Calculated properties

Q: What does r²SCAN give for BaAuZn in P-6m2?
A: The wavelength (dip in reflectance) is 660 nm and the reflectance (dip in reflectance) is 55 %.

Q: What does r²SCAN give for ScSe in P63/mmc?
A: The wavelength (dip in reflectance) is 460 nm and the reflectance (dip in reflectance) is 10 %.

Q: What does r²SCAN give for Fe3Pt in R-3m?
A: The wavelength (dip in reflectance) is 400 nm and the reflectance (dip in reflectance) is 49 %.

Task: estimate the r²SCAN result for Mg2Ag4Zn3 in C2/m.
Answer: wavelength (dip in reflectance) 550 nm and reflectance (dip in reflectance) 57 %